Calculated properties

Calculations on CH4(ads) → CH3(ads) + H(ads) on Si-terminated IrSi(011) (axes b < a < c) with rev-vdW-DF2 yield a C-H distance in the transition state (breaking bond) of 1.40 Å, a magnitude of the transition state's imaginary frequency (rigid slab) of 1160 cm-1, a net Bader charge on the adsorbate in the transition state of -0.24 e and a zero-point correction to the forward barrier of -0.11 eV.

With HSE06 on r²SCAN geometries, we obtain for an In atom (neighbours O at 2.10, 2.12, 2.16, 2.18 and 2.41 Å; nearest metal In at 3.27 Å; 3.98 Å from the defect) at an O vacancy (charge +1; the missing O was bonded to 4 In; nearest metals In at 1.7 Å, In at 2.4 Å, In at 2.5 Å, In at 2.8 Å and Zn at 3.6 Å) in amorphous ternary oxide containing indium and zinc in a mole ratio of 2 to 1 (remark: a learned potential made the glass; it may ionize in a larger cell; this form is never the stable one in HSE06) a net s spin on the atom (in its PAW sphere) of 0.005 electrons, a net p spin on the atom (in its PAW sphere) of 0.001 electrons and a net d spin on the atom (in its PAW sphere) of 0.002 electrons.

Calculations on the reaction N2* → 2 N* on Si-terminated PtSi(011) (axes b < a < c) with harmonic transition-state theory on optB88-vdW//rev-vdW-DF2 (remark: the same calculation in rev-vdW-DF2 missed its lab check on barriers; the surface itself rearranges; a structure isn't fully relaxed; a lower minimum than the products' lies just after the saddle; a much lower path may exist) yield a log10 of the backward rate constant in s⁻¹ (300 °C, per site at unit coverages) of -2.4.

With ωB97X-D3(BJ), we obtain for gaseous TaFCl4⁺ (doublet, cation of: tetrachlorofluorotantalum) a Ta-F distance of 1.826 Å, a shortest Ta-Cl distance (center to ligand) of 2.203 Å, a longest Ta-Cl distance (center to ligand) of 2.411 Å, a smallest Cl-Ta-Cl angle of 64 degrees, a largest Cl-Ta-Cl angle of 125 degrees and a smallest Cl-Ta-F angle of 86 degrees.

Calculations on the gas-phase dissociative ionization e⁻ + Si(nPr) → Si⁺ + nPr + 2 e⁻ with ωB97M-V//ωB97X-D3(BJ) (remark: not checked against measurements) yield a thermochemical threshold energy at 0 K of 10.76 eV.

With HSE06 on r²SCAN+rVV10 geometries, we obtain for tetragonal ZrO2:Si (P42/nmc, Si at 6.25% of cations) (clamped to the polar phase's (001) plane at -3% biaxial strain, in its own lowest orientation, one quasi-random Zr30Si2O64 cell) (remark: not checked against measurements; the tetragonal cell is distorted, and is tetragonal only on average) a highest filled level relative to the polar Pca21 film's (aligned at the anions) of -0.20 eV and a lowest empty level relative to the polar Pca21 film's (aligned at the anions) of 0.14 eV.

Calculations on the reaction RuO4 → RuO3* + O* at a full inhibitor layer of HCOOH (bound by HCOOH → CHO2* + ½ H2; 7.6 per nm²), less one molecule per cell, on Ru (0001), bare (1.57 nm² cell, gas at 10 Pa) with transition-state theory on optB88-vdW//r²SCAN+rVV10 (remark: not checked against measurements; its electronic state is in doubt; the inhibitors move aside, over an unknown barrier; with estimated vibrations) yield a Arrhenius activation energy of the reaction from the adsorbed state (250 °C) of 1.11 eV, a log10 of the rate constant of the reaction from the adsorbed state in s⁻¹ (250 °C) of 2.5, a log10 of the reverse rate constant in s⁻¹ (250 °C) of 6.7 and a log10 of the forward rate per site in s⁻¹, ignoring the reverse reaction (250 °C) of 2.5.

Calculations on the etch step (*Si)3Si(CH3) + H2O(g) + H2O(g) → (*Si)2Si(CH3)(OH) + *SiH + H2O(g) (H2O breaking the Si-Si back bond, with a second H2O as the proton's relay) on Si(111), with one CH3 on each top Si atom (1.15 nm² cell) with RPBE//r²SCAN+rVV10 (remark: not checked against measurements) yield a co-adsorption energy of both molecules before reaction (negative if bound) of -0.09 eV, a reaction energy (from the separated reactants to the separated products) of 1.59 eV, a reaction energy (from the separated reactants to the adsorbed products, before desorption) of 1.54 eV and a desorption energy of the gaseous product of 0.05 eV.

With ωB97M-V//ωB97X-D3(BJ), we obtain for the encounter complex in the gas-phase protolytic reaction of RhCl(CO)2 with H2O2 yielding Rh(OOH)(CO)2 and HCl (singlet) (remark: not checked against measurements) an enthalpy at 298 K relative to the separated reactants of -108.2 kJ/mol.

With harmonic transition-state theory on r²SCAN+rVV10//rev-vdW-DF2, we obtain for RhCl(CO)2* dissociation into RhCl(CO)* and CO* on Cl-precovered Rh(111) (6.0 Cl/nm²) (1.01 nm² cell) (remark: the same calculation in rev-vdW-DF2 missed its lab check on clean surfaces' barriers; an adsorbed state may be short-lived; the slab's lower magnetic state isn't used; may be too fast, as any rise to the separated fragments isn't counted) a log10 of the forward rate constant in s⁻¹ (200 °C) of 7.6, a log10 of the forward rate constant in s⁻¹ (300 °C) of 8.5 and a log10 of the forward rate constant in s⁻¹ (400 °C) of 9.2.

Calculations on the reaction [C2H3O2]* + HfCl4 → Cl* + [C2H3O2]HfCl3* at a full inhibitor layer of acetic acid (bound by AcOH → C2H3O2* + ½ H2; 7.4 per nm²), less one molecule per cell, on W (110), bare (1.48 nm² cell, gas at 10 Pa) with transition-state theory on optB88-vdW//r²SCAN+rVV10 (remark: not checked against measurements; with estimated vibrations) yield a Arrhenius activation energy of the reaction from the adsorbed state (250 °C) of 1.23 eV, a log10 of the rate constant of the reaction from the adsorbed state in s⁻¹ (250 °C) of -0.5, a log10 of the reverse rate constant in s⁻¹ (250 °C) of 10.3 and a log10 of the forward rate per site in s⁻¹, ignoring the reverse reaction (250 °C) of -9.4.

With HSE06-D3(BJ)//r²SCAN+rVV10, we obtain for the reaction O-H* + HfCpCl3 → O-HfCl3* + CpH (HfCpCl3 = trichloro(cyclopentadienyl)hafnium) on amorphous WO3 with 4.1 × 10¹⁴ OH/cm² (model of W native oxide) (1.46 nm² cell) (remark: not checked against measurements; one patch of a glass that a learned potential made) a reaction energy (from the separated reactants to the adsorbed products) of -1.26 eV, a reaction energy (from the separated reactants to the separated products) of -0.75 eV and a desorption energy of the gaseous product of 0.51 eV.

Calculations on the reaction SiMe2(C2H4CF3)(NMe2) → SiMe2(C2H4CF3)* + NMe2* (SiMe2(C2H4CF3)(NMe2) = (dimethylamino)dimethyl(3,3,3-trifluoropropyl)silane) on amorphous Al2O3 with 7.2 OH/nm² (1.11 nm² cell) with r²SCAN+rVV10 (remark: not checked against measurements; one patch of a glass that a learned potential made; other bonds change too; the slab has a lower form) yield a reaction energy (from the separated reactants to the adsorbed products) of 0.00 eV.

Calculations on the gas-phase reaction GaCl(OiPr)2 → Ga(OiPr)2 + Cl with ωB97M(2)//PBE0-D3(BJ) (remark: not checked against measurements) yield a bond dissociation enthalpy at 298 K of 426.2 kJ/mol.

Calculations on a Ga atom (bonded to 4 O; 2.66 Å from the defect) at interstitial H (charge -1; as a hydroxyl; nearest metals Ga at 2.3 Å, Ga at 2.4 Å, Ga at 2.7 Å, Zn at 2.7 Å and Zn at 2.7 Å) in amorphous InGaZnO4 (a-InGaZnO4) with LAK on r²SCAN geometries (remark: such values missed their lab check; a learned potential made the glass; the structure isn't a minimum in HSE06; it may ionize in a larger cell; metals trap two of the electrons, and in HSE06 such forms are almost never as stable as charge +1; includes a lasting rearrangement of the glass) yield a quadrupole coupling C_Q of ⁷¹Ga of 18.2 MHz.

With HSE06, we obtain for ZrCl (R-3m) (r2SCAN structure) (remark: without dispersion, so weakly bound layers or chains may lie too far apart; the lattice has imaginary phonons at 295 K in one or more functionals) a product ρλ of resistivity and mean free path (constant mean free path, along a) of 96.8 ×10⁻¹⁶ Ω m², a product ρλ of resistivity and mean free path (constant mean free path, along c) of 3790 ×10⁻¹⁶ Ω m² and a product ρλ of resistivity and mean free path (constant mean free path, from the conductivity's mean over directions) of 143 ×10⁻¹⁶ Ω m².

With r²SCAN, we obtain for an O atom (neighbours Ga at 2.10 Å (which has 4 O), In at 2.13 Å (6 O), In at 2.28 Å (5 O), In at 2.29 Å (7 O); 3.08 Å from the defect) at an O vacancy (charge +1; the missing O was bonded to 1 In and 2 Ga; nearest metals Ga at 1.7 Å, Ga at 1.7 Å, In at 2.6 Å, In at 3.6 Å and In at 3.9 Å) in amorphous ternary oxide containing indium and gallium in a mole ratio of 1 to 1 (remark: not checked against measurements; a learned potential made the glass; this form is never the stable one in HSE06) an isotropic ¹⁷O hyperfine coupling of -40.6 MHz, a principal ¹⁷O hyperfine value (smallest in size) of -30.3 MHz, a principal ¹⁷O hyperfine value (middle in size) of -30.4 MHz and a principal ¹⁷O hyperfine value (largest in size) of -60.9 MHz.

Calculations on a pair of neutral Ti and Sb atoms in vacuum (lowest electronic state found) with scalar-relativistic r²SCAN yield an energy of the next electron configuration found above the lowest (0.5 Å apart) of 0.33 eV, an energy of the next electron configuration found above the lowest (0.6 Å apart) of 0.63 eV, an energy of the next electron configuration found above the lowest (0.9 Å apart) of 0.19 eV, an energy of the next electron configuration found above the lowest (1 Å apart) of 0.95 eV, an energy of the next electron configuration found above the lowest (1.1 Å apart) of 0.42 eV and an energy of the next electron configuration found above the lowest (1.2 Å apart) of 0.67 eV.

With optB88-vdW//rev-vdW-DF2, we obtain for the reaction Ir(acac)3(g) + 3/2 SiH(CH3)3(g) → Ir(s) + 3/2 SiH3OC(CH3)(CHC(CH3)(O))(g) + 3/2 Hacac(g) + 9/4 C2H4(g) (Hacac: acetylacetone (enol), acac: acetylacetonate) (remark: this method missed its lab check, putting depositions too far uphill) an electronic reaction energy of 2.85 eV, a reaction free energy with each gas at 1 bar (200 °C) of 0.31 eV, a reaction free energy with each gas at 1 bar (300 °C) of -0.14 eV and a reaction free energy with each gas at 1 bar (400 °C) of -0.59 eV.

Calculations on Al on Si's site next to B on Si's site in alpha-quartz SiO2 (P3221) (charge -1, spin 1/2, about C1 symmetry, nucleus: Al with 4 O at 1.70 to 1.84 Å, part of the defect, 1.84 Å from the atom with the most spin) with HSE06 (remark: HSE06, which gave the structure, may spread the hole too far; the isotropic part lacks core polarization) yield an isotropic ²⁷Al hyperfine coupling a of -24.3 MHz and an axial ²⁷Al hyperfine coupling b (A∥ = a + 2b) of 1.14 MHz.

With HSE06, we obtain for N on O's site in amorphous In-Ga-Zn oxide (In:Ga:Zn = 5:1:3) (at an O site originally bonded to Ga at 1.85 Å, Zn at 1.94 Å, Zn at 1.95 Å) (remark: a learned potential made the glass; not checked against measurements, and a related check on crystals missed; a single hole may be bound too weakly; one site in one model) an effective correlation energy U of -0.01 eV.

With RPBE//rev-vdW-DF2, we obtain for CHCCHCHCC adsorbed on the Mo(110) surface (remark: the same calculation in rev-vdW-DF2 missed its lab check) a formation energy (against CH4(g) and H2(g)) of 6.06 eV.

With ωB97M-V/SMD//B3LYP-D4, we obtain for the aqueous cleavage of the Si-Si bond of Si(SiH3)(OH)F-SiH3 (a cluster model of silicon) by OH⁻ (3 further explicit waters, etchant at 1 mol/L, associative path) (remark: this method missed its lab check; the change with temperature is unreliable) a Gibbs energy barrier at 80 °C (largest rise from the reactants or any minimum reached first) of 44.8 kJ/mol and a log10 of the Eyring rate per bond in s⁻¹ (80 °C, 1 mol/L of etchant) of 6.2.

Calculations on cyclo[CH2CH2CH2CH2CH] adsorbed on Sc/Si-terminated ScSi(010) (axes c < a < b) with rev-vdW-DF2 (remark: the program warned about an electronic state) yield a net Bader charge on the adsorbate of -0.70 e, a work function change on adsorption (one adsorbate per 1.16 nm²) of -0.19 eV and a highest harmonic wavenumber of the adsorbate of 2989 cm-1.

With r²SCAN+rVV10, we obtain for N2O on an isolated monolayer of MoS2 (coverage 0.72 per nm², intact) (remark: not checked against measurements) an adsorption energy (negative if bound) of -0.18 eV.

With r²SCAN+rVV10, we obtain for trisilylamine adsorbed on TiN(111), with a full layer of O in the places of the next N, and H on one O in three (coverage 1.08 per nm², intact) (remark: an idealized termination) a net Bader charge on the adsorbate of 0.06 e and a work function change on adsorption of -0.01 eV.

Calculations on an adlayer of PF3 on Ni/Si-terminated NiSi(010) (axes b < a < c) (1.16 nm² cell) with RPBE//rev-vdW-DF2 (remark: not checked against measurements; the surface itself rearranges; at best metastable in rev-vdW-DF2; a forced packing, past saturation) yield a mean adsorption energy per adsorbate (negative if bound) (6.9 per nm²) of 0.62 eV.

With r²SCAN, we obtain for V_O with 2 added H near the a-Al2O3/a-InGaZn4O7 interface (6.4 Å into the amorphous InGaZn4O7 from interface 1) (remark: one site in one model; the glass itself may hold the carrier; the passivant doesn't stay bonded at the defect; a nearby site is lower; a lower state of another sort isn't counted; includes a wider rearrangement of the stack; the same calculation in HSE06 missed its lab check) a transition level above valence band of amorphous InGaZn4O7 (+4/+2) of 1.09 eV.

Calculations on the reaction Si-O + H2O → Si-OH + H-O of one molecule with one Si-O bond in organosilicate glass (SiCOH) with CH3/Si = 1 (Si22C22O33H66 model) (at one 1.65 Å bond picked for a low transition state and for a low product, with the attacked Si bonded to 3 O and 1 C, and the leaving O to 2 Si at an angle of 128° to the bond, in the product) with r²SCAN+rVV10 (remark: the glass is a bond-switching model) yield a distance from the attacked Si to the leaving O of 3.66 Å, a distance from the attacked Si to the molecule's O of 1.65 Å, a distance from the molecule's O to the transferred H of 1.79 Å and a distance from the leaving O to the transferred H of 0.98 Å.

Calculations on an O atom (bonded to 2 In and 1 Ga; 3.69 Å from the defect) at interstitial H (charge +1; as a hydroxyl; nearest metals Zn at 2.4 Å, In at 2.5 Å, In at 2.6 Å, In at 2.7 Å and In at 2.7 Å) in amorphous oxide with a metal composition of In:Ga:Zn = 4:1:1 with r²SCAN (remark: such values missed their lab check; a learned potential made the glass) yield a quadrupole coupling C_Q of ¹⁷O of 4.98 MHz and a field-gradient asymmetry η of 0.86.

With r²SCAN, we obtain for Mn migration by the interstitial mechanism in wurtzite ZnO (P63mc) (path: the lowest for long-range travel, charge +2) (remark: not checked against measurements) a migration barrier of 0.57 eV.

With r²SCAN+rVV10 on rescaled rev-vdW-DF2 geometries, we obtain for Al/Rh-terminated RhAl(110) with one Rh atom 0.2 Å below the surface replaced by O (O relaxes off the site) (remark: the same calculation in rev-vdW-DF2 missed its lab check on pure metals; metastable, as the impurity lies lower away from the site) a substitution energy (O taken from gaseous H2O minus H2, Rh returned to solid Rh) of 1.75 eV.